Simulation summary

According to r2SCAN+rVV10, the band of the rock of CH3 bonded to Si (mixed with the antisymmetric Si-C stretch of CH3 bonded to Si; the 2nd highest in wavenumber of 3 such; 2 modes per cell) at the reacting site before the step O-SiMe3* + Si2Cl6 → O-Si(SiCl3)Cl2* + SiMe3Cl (earlier: SiMe3(NMe2) binds at O-H and loses NMe2 as HNMe2; SiCl3 = trichlorosilyl) on Q³ α-cristobalite SiO2(101) surface (4.9 SiOH nm⁻²) (1.6 nm² cell) has a share of the named motion in the band of 58 %. According to r2SCAN+rVV10, the band of the bend of NH bonded to C and two Mo (mixed with the bend of CH bonded to two C and Mo; the 3rd highest in wavenumber of 3 such; one mode per cell) at the reacting site after the step aniline → NHPh* + H* (aniline dissociates at a bond to H) on Mo(110) with no preadsorbed species (1.1 nm² cell) (remark: the product may have lower forms) has a share of the named motion in the band of 55 %. At the r2SCAN+rVV10 level, the band of the skeletal bend at Si bonded to three F and two Ru (mixed with the symmetric Ru-Si stretch of Si bonded to three F and two Ru; the higher in wavenumber of 2 such; one mode per cell) at the reacting site before the step F* + SiF3* → SiF4 (earlier: SiF4 dissociates at its bond to F) on Ru(0001) with no preadsorbed species (1.0 nm² cell) shows a share of the named motion in the band of 51 %. According to r2SCAN+rVV10, the band of the wag of NH2 bonded to Hf (mixed with the bend of NH bonded to Hf and Si; one mode per cell) at the reacting site after the step N-H* + N-Hf(NH2)3* → (N)2Hf(NH2)2* + NH3 (earlier: HfCl4 binds at N-H and loses Cl as HCl, then NH3 replaces the grafted group's Cl with NH2, releasing HCl (three times)) on β-Si3N4(0001) with 6.0 NH2 and 6.0 NH per nm² (1.5 nm² cell) (remark: the product may have lower forms; less sure, as it couples to atoms that were held) has a share of the named motion in the band of 63 %. At the r2SCAN+rVV10 level, the band of the skeletal bend at CH bonded to two C (the lower in wavenumber of 2 such; one mode per cell) at the reacting site after the step Si-H* + CoCp2 → Si-C5H5* + CoH(C5H5) on Si(100)-(2×1), with one H on each dimer atom (1.2 nm² cell) (remark: the product may have lower forms) shows a share of the named motion in the band of 77 %. According to r2SCAN+rVV10, the band of the rock of CH3 bonded to C (mixed with the C-C stretch of CH3 bonded to C; the 3rd highest in wavenumber of 3 such; 2 modes per cell) at the reacting site after the step O-AlMe(OiPr)* + H2O → O-Al(OH)(OiPr)* + CH4 (earlier: AlMe2(OiPr) monomer binds at O-H and loses Me as CH4) on a-InGaZnO4 with 6.9 surface OH sites per nm² (1.2 nm² cell) (remark: one small patch, and a learned potential made the glass; the product may have lower forms) has a share of the named motion in the band of 73 %. According to r2SCAN+rVV10, the band of the up-and-down vibration of H bonded to three Rh (one mode per cell) at the reacting site before the step OMe* + H* → MeOH (earlier: MeOH dissociates at a bond to H) on Rh(111) with no preadsorbed species (1.0 nm² cell) has a share of the named motion in the band of 77 %. At the r2SCAN+rVV10 level, the band of the torsion of CH3 bonded to N (mixed with the skeletal bend at N bonded to two C and two La; one mode per cell) at the reacting site after the step SiMe3(NMe2) → SiMe3* + NMe2* on adsorbate-free hexagonal La2O3(0001) (1.2 nm² cell) (remark: the product may have lower forms; less sure, as it couples to atoms that were held) shows a share of the named motion in the band of 39 %.